DFT-LDA predicts that Al4SnSiSe2 (I-4, #82) has an E_form of -0.24 eV/atom.

r2SCAN+D3(BJ) gives Nb2SnS3Se3 (P3m1, #156) an E_form of -0.87 eV/atom.

HSE06 hybrid DFT gives CsCl-type cadmium oxide an electronic density of states near the Fermi level (within about 0.2 eV) of 0.175 states/eV per atom and a ⟨vF⟩ of 1.414 10⁵ m/s.

GGA-PBEsol gives Sr2MgO2ClBr (I4mm, #107) a volume of 18.6 Å³/atom.

r2SCAN meta-GGA predicts that TaNbV2O10 (Amm2) has a softest optical mode frequency at q = 0 (negative if unstable) of -81.81 cm^-1, an average ε∞ of 4.858 and a direction-averaged n(0) of 2.204.

SevenNet-0 (machine-learned potential) predicts that AgZn2InO4 (silver zinc indium oxide) (I-42m, #121) (remark: without LO-TO splitting) has a highest Γ-point phonon frequency of 529 cm^-1.

MACE-MPA-0 (machine-learned potential) gives Ba6AlGaO10 (I-42m) a volume of 17.9 Å³/atom.

r2SCAN meta-GGA gives LaOsSi3 (lanthanum osmium silicide) (I4mm, #107) ((001) biaxial strain, ε = -1%) a softest optical mode frequency at q = 0 (negative if unstable) of 122.8 cm^-1.

PET-MAD-S 1.6+D3(BJ) (machine-learned potential) predicts that AgRhSe2 (silver rhodium selenide) (R3m, #160) has a softest optical mode frequency at q = 0 (negative if unstable) of 38.05 cm^-1.

TPSS gives TaNiGa (F-43m) a volume of 15.4 Å³/atom.

GGA-PBEsol gives YScB4 (yttrium scandium boride) (Immm, #71) a bulk resistivity at room temperature of 11.5 uOhm cm.

GGA-PBEsol gives Zn2SSe (P-4m2, #115) (remark: doubtful: the pseudopotential, basis or grid may have caused an error) a softest optical mode frequency at q = 0 (negative if unstable) of 51.21 cm^-1.

r2SCAN meta-GGA gives Ba3Hf2ZrO9 (barium hafnium zirconium oxide) (Cmmm, #65) an electron effective mass of 0.51 mₑ.

r2SCAN meta-GGA predicts that BaB2SiSe6 (P1, #1) has an E_form of -0.77 eV/atom.

PET-MAD-S 1.6+D3(BJ) (machine-learned potential) gives Bi2STeCl2 (P3m1, #156) (under uniaxial strain of +1% in the [0001] direction) a softest optical mode frequency at q = 0 (negative if unstable) of 20.01 cm^-1.

mBEEF predicts that LiMgH3 (R3c) (+0.75% shear strain between [11-20] and [1-100]) has an elastic strain energy of 0.079 meV atom⁻¹ and a shear stress τ of 0.289 GPa.

GGA-PBEsol predicts that B2NP (P-4m2, #115) ((110) biaxial strain, ε = +2.4%) (remark: without LO-TO splitting) has a highest Γ-point phonon frequency of 940 cm^-1.

rSCAN predicts that Cd3Al3Sb2AsSe3 (Cm) has a hole effective mass (harmonic mean over directions) of 0.223 mₑ.

r2SCAN meta-GGA predicts that the Co-Ni-In compound Co2NiIn2 (R3m, #160) has a computed energy band gap of 0.00 eV.

r2SCAN meta-GGA predicts that SrAgNiZn (R3m) has a density of 6.023 g/cc, an average nearest-neighbour interatomic distance of 2.653 Å, a lattice constant a of 4.390 Å, a cell parameter along the c axis of 15.83 Å and an average nearest-neighbor distance at the 6-coordinate Ag site of 2.565 Å.

HSE03 gives the Ni-Zn-Al compound Ni4Zn3Al (I4/mmm, #139) (pressurized to 7.5 GPa) a computed energy band gap of 0.00 eV.

PET-OMAD-S+D3(BJ) (machine-learned potential) gives Cd6SeS3Te2 (C2, #5) (shear strain of +1.2% between the [100] and [010] directions) an elastic strain energy of 0.247 meV atom⁻¹ and a shear stress τ of 0.227 GPa.

GGA-PBEsol gives KMgCuS2 (potassium magnesium copper sulfide) (P2/c, #13) an average ε∞ of 4.479, a direction-averaged n(0) of 2.116 and a softest optical mode frequency at q = 0 (negative if unstable) of 12.22 cm^-1.

rVV10 predicts that Mg3Pt2ZnSi2 (magnesium platinum zinc silicide) (P3m1, #156) has a computed energy band gap of 0.00 eV.

DFT-LDA gives YPdRhGe2 (yttrium palladium rhodium germanide) (I-4m2, #119) an electronic density of states near the Fermi level (within about 0.2 eV) of 0.633 states/eV per atom.

SevenNet-l3i5 (machine-learned potential) gives the Co-Ag-Al compound Co2AgAl (P3m1, #156) (under uniaxial strain of -1% in the [1-100] direction) a softest optical mode frequency at q = 0 (negative if unstable) of 57.02 cm^-1.

MACE-MPA-0 (machine-learned potential) predicts that manganese metasilicate (R-3, #148) ((0001)-plane biaxial strain: +1.6%, cell clamped out of plane) has a softest optical mode frequency at q = 0 (negative if unstable) of 156.7 cm^-1.

rVV10 predicts that Ta2WSnS8 (tantalum tungsten tin sulfide) (P3m1, #156) has a volume of 20.4 Å³/atom.

r2SCAN meta-GGA predicts that the Hf-Ti-Mn compound HfTi4Mn (C2/m, #12) ((001) biaxial strain, ε = -2.4%) has an electronic density of states near the Fermi level (within about 0.2 eV) of 0.740 states/eV per atom, an elastic strain energy of 16.34 meV atom⁻¹ and a direction-averaged in-plane stress σip (positive for tension) of -6.747 GPa.

r2SCAN meta-GGA predicts that MgZnSeS (P1, #1) ((001) biaxial strain, ε = +1.2%) has an elastic strain energy of 1.919 meV atom⁻¹ and a direction-averaged in-plane stress σip (positive for tension) of 1.151 GPa.

MS0 gives FrRb2Ag3Sb2 (francium rubidium silver antimonide) (R-3m, #166) an electron effective mass of 0.34 mₑ.

SevenNet-l3i5 (machine-learned potential) gives the Mg-Ta-Cu compound MgTaCu4 (F-43m, #216) a softest optical mode frequency at q = 0 (negative if unstable) of 76.62 cm^-1.